At the PET-OMat-S (machine-learned potential) level, Cd2SnGeP2Bi2 [C2] shows a volume of 31 Å³/atom.
At the r2SCAN level, cubic PuCo2 [#227] (remark: doubtful: the run may have ended in a false, metastable or unconverged electronic or spin state) shows a magnetic moment of 2.2 μB/atom.
At the PBEsol level, tetragonal Mg2Pt9Ir [#123] (remark: doubtful) shows a largest spin moment on one atom of 0.381 μB.
According to PET-OMat-S (machine-learned potential), rhombohedral Mn12Si5 [#155] has a lowest optical phonon at the zone centre (negative if imaginary) of 60.05 cm⁻¹.